Computed values

monoclinic SnGeS₃ (space group P2₁/c), ultrathin sheet, thickness 1 layer by sX-LDA -> valence band maximum below the vacuum level 6.1 eV